Calculated properties

Crystal; Symmetry; Functional; Density [g/cm³]; Energy above competing phases [meV/atom]; Cohesive energy [eV/atom]; States at Fermi level [per eV per atom]
hexagonal Zr2Fe12P7; P-6; DFT-r2SCAN; 7.21; 9; 4.89; 0.26